DFT results

1. the reaction CH3CH* + O* → CH3C* + OH* on Ir(111): RPBE//rev-vdW-DF2 (remark: not checked against measurements) reaction energy at infinite separation of the adsorbed species -0.76 eV
2. amorphous HfO$_{2}$ with 6.7 F/nm², reaction Hf(Me2amd)* + F* + H(Me2amd)(g) → Hf(Me2amd)2* + HF(g) (Me2amd = N,N'-dimethylacetamidinate) at a top Hf atom (originally bonded to 5 F and 1 O), periodic surface cell, 1.19 nm² in area: HSE06-D3(BJ)//r2SCAN+rVV10 (remark: not checked against measurements; a state may be metastable; crowded by its periodic images; one patch of a glass that a learned potential made; the surface is metastable, as it has a lower form) reaction energy of the ligand's uptake 0.04 eV
3. formation of Mo(NH$_{3}$)F$_{5}$* and F* from Mo(NH$_{3}$)F$_{6}$* on the Mo/N-terminated β-Mo$_{2}$N(001) slab: harmonic transition-state theory on rev-vdW-DF2 (remark: this method missed its lab check on barriers; the program warned about an electronic state) log10 of the rate constant of the forward reaction in s⁻¹ at 200 °C 11.5, log10 of the rate constant of the forward reaction in s⁻¹ at 300 °C 11.8, log10 of the rate constant of the forward reaction in s⁻¹ at 400 °C 12.1, log10 of the reverse reaction rate per site in s⁻¹ at unit coverages and 300 °C 5.8
4. W(P) Σ3 (111)/[1$\bar{1}$0] symmetric tilt grain boundary, bcc W host with P at the boundary, 1 solute atom per 0.70 nm²: DFT (r2SCAN) (remark: this method missed its lab check) segregation energy at the most stable site, relative to a substitutional site in bulk W (negative = favorable segregation) -2.90 eV